At the PBEsol+SOC level, MgFe₂B₂ in I4/mmm, tetragonal shows a density of states N(E) averaged over approximately EF ± 0.4 eV of 0.508 states/eV per atom, a largest single-site spin moment (m_max) of 1.331 Bohr magnetons and a maximum absolute site-resolved orbital moment m_orb of 0.042 Bohr magnetons.
According to r²SCAN, In6C3N2 in R-3m has a density of states N(E) averaged over approximately EF ± 0.4 eV of 0.097 states/eV per atom, a GH of 52.61 GPa, an isotropic Young's modulus in the Voigt–Reuss–Hill (VRH) scheme of 136.7 GPa, a second-order elastic constant C11 of 196.6 GPa, a second-order elastic constant C12 of 99.42 GPa and a second-order elastic constant C13 of 62.69 GPa.
According to r²SCAN, Nb₃MnSi₂Sn₂ in P6̄m2, hexagonal (same cell size and shape as Nb₃TiSi₂Sn₂) has a density of states N(E) averaged over approximately EF ± 0.4 eV of 0.456 states/eV per atom, a spin polarization around the Fermi energy of -2.90 % and a largest single-site spin moment (m_max) of 3.000 Bohr magnetons.
According to LDA, Ti₃RuZn₂ in P4/mmm, tetragonal has a density of states N(E) averaged over approximately EF ± 0.4 eV of 0.657 states/eV per atom.
At the optB88-vdW level, MgIn₂SiSn₂ in Ibam, orthorhombic shows a density of states N(E) averaged over approximately EF ± 0.4 eV of 0.363 states/eV per atom.
At the r²SCAN level, Fe₆Cu₃PdNi₂ in P4/mmm, tetragonal (-2.25% (001) biaxial strain, out-of-plane dimension fixed) shows a density of states N(E) averaged over approximately EF ± 0.4 eV of 0.591 states/eV per atom, a spin polarization around the Fermi energy of -53.94 %, a largest single-site spin moment (m_max) of 2.976 Bohr magnetons, a strain energy of 15.53 meV/atom and an avg. in-plane stress (+ = tension) of -9.848 GPa.
At the SCAN+rVV10 level, HfPt₃Se₅Te₃ in P3m1, trigonal shows a density of states N(E) averaged over approximately EF ± 0.4 eV of 0.276 states/eV per atom.
At the rev-vdW-DF2 level, ZrScZn₄ in P6₃mc, hexagonal (same cell size and shape as ScAgZn₄) shows a density of states N(E) averaged over approximately EF ± 0.4 eV of 0.953 states/eV per atom.